AgMgNiF6 [C2/c], (001) surface, ending in Ag over 3 F, from the bulk band edges
functional: r2SCAN+U
electron affinity (EA): 5.89 eV